First-principles data

the reaction Ru(C2H5)Cp(CO)2* → RuCp(CO)2* + C2H5* on Ru(0001) precovered with 10.1 O per nm², 1.59 nm² cell by harmonic transition-state theory on rev-vdW-DF2 (remark: this method missed its lab check on clean surfaces' barriers; may be too fast, as any rise to the separated fragments isn't counted) => lg(k_fwd/s⁻¹) at 200 °C 5.6, lg(k_fwd/s⁻¹) at 300 °C 7.1, lg(k_fwd/s⁻¹) at 400 °C 8.1
loss of one H atom from adsorbed CH3CH2CH to the Mo(321) surface, leaving CH3CH2C* and H* by harmonic transition-state theory on optB88-vdW//rev-vdW-DF2 (remark: the same calculation in rev-vdW-DF2 missed its lab check on barriers) => lg(k_fwd/s⁻¹) at 200 °C 10.1, lg(k_fwd/s⁻¹) at 300 °C 10.6, lg(k_fwd/s⁻¹) at 400 °C 10.9, log10(k_rev/s⁻¹) at 300 °C, per site at unit coverages 3.1